* RhAl2Cu3O6 [C2/m, #12]: HSEsol (remark: doubtful: it includes the strain energy of another functional's geometry) energy of mixing ΔE_mix (reference states: CuRhO2 and CuAlO2, both in space group R-3m) -11.35 meV per atom